DFT-r2SCAN predicts that the (0001) surface of LaPdAs (space group P63/mmc) (ending in half a plane of La over PdAs) has a tensile surface stress averaged over directions of 0.3 N/m. DFT-r2SCAN predicts that the (0001) surface of hexagonal LiMg₄Ru₂H₁₃ (space group P6₃/mmc, no. 194) (top layer MgH₃, then Ru) has a tensile surface stress averaged over directions of 0.0 N/m. r2SCAN+rVV10 gives the (111) surface of TeSe2 (space group C2/m) (ending in half a plane of TeSe2 over TeSe2) a tensile surface stress averaged over directions of -0.2 N/m. DFT-r2SCAN gives the (103) surface of LaCo2As2 (space group I4/mmm) (ending in Co over As) a tensile surface stress averaged over directions of 0.6 N/m. DFT-r2SCAN gives the (110) surface of rock-salt CeN (top layer CeN, then CeN) a tensile surface stress averaged over directions of 1.1 N/m. DFT-r2SCAN predicts that the (100) surface of Heusler Cu₂TiIn (space group Fm-3m, no. 225) (top layer half a layer of Cu, then TiIn) has a tensile surface stress averaged over directions of 1.7 N/m. DFT-r2SCAN predicts that the (10-12) surface of CaCuAs (space group P63/mmc) (ending in CuAs over 2 Ca) has a tensile surface stress averaged over directions of 0.0 N/m. DFT-r2SCAN predicts that the (10-10) surface of hexagonal HfCrC (space group P-62m, no. 189) (top layer Hf, then C) has a tensile surface stress averaged over directions of 3.0 N/m. DFT-r2SCAN gives the (100) surface of cubic ordered Mg₀.₂₅Zn₀.₇₅S (space group P-43m, no. 215) (top layer half a layer of Zn, then 2 S) a tensile surface stress averaged over directions of -0.5 N/m. DFT-r2SCAN predicts that the (110) surface of orthorhombic LaPd (space group Cmcm, no. 63) (top layer La, then Pd) has a tensile surface stress averaged over directions of 1.2 N/m. r2SCAN+rVV10 gives the (110) surface of triclinic Tl₄Ta₂S₁₁ (space group P-1, no. 2) (top layer TlS₃, then Tl) a tensile surface stress averaged over directions of 0.1 N/m. r2SCAN+rVV10 gives the (1-12) surface of triclinic ordered GeSe₀.₂₅S₀.₇₅ (space group P-1, no. 2) (top layer SeS, then 2 S) a tensile surface stress averaged over directions of 0.2 N/m. r2SCAN+rVV10 gives the (10-11) surface of LaZnSbS (space group R-3m) (ending in Zn over Sb and S) a tensile surface stress averaged over directions of 1.3 N/m. DFT-r2SCAN gives the (100) surface of monoclinic Fe₅CoGe₆ (space group P2/m, no. 10) (top layer half a layer of FeCo, then FeGe₃) a tensile surface stress averaged over directions of 1.0 N/m. DFT-r2SCAN predicts that the (100) surface of Heusler ScPd₂Ga (top layer half a layer of Pd, then ScGa) has a tensile surface stress averaged over directions of 1.6 N/m. DFT-r2SCAN gives the (0001) surface of Tm6ReO12 (space group R-3) (ending in 3 O over 3 O and 3 Tm) (remark: 4f levels left out) a tensile surface stress averaged over directions of 2.1 N/m.